Computed values

[DFT-LDA] N3NbTi2(10-10) surface [P-3m1, no. 164], 10.4 Å slab: density of electronic states g(E) within roughly 0.2 eV on either side of the Fermi level = 0.445 states/eV per atom